Calculated properties

compound & space group & method & remark & energy relative to the composition-weighted average of LiBi and LiMg in their P4/mmm forms [meV per atom] \\
\hline
Li4MgBi3 & I4/mmm & PET-OMat-S (machine-learned potential) & doubtful: the cell and its end members may not have kept one structure & -50.41 \\